Computed values

## corundum (aluminium oxide), Zr_Al–H_i, charge -1, spin 1/2, about C1 symmetry, nucleus: Al with 6 O at 1.82 to 1.98 Å, 3.63 Å from the atom with the most spin
DD-PBE0 on HSE06 geometries results
remark: the isotropic part lacks core polarization
isotropic ²⁷Al hyperfine coupling a: 16.4 MHz
axial ²⁷Al hyperfine coupling b (A∥ = a + 2b): 0.85 MHz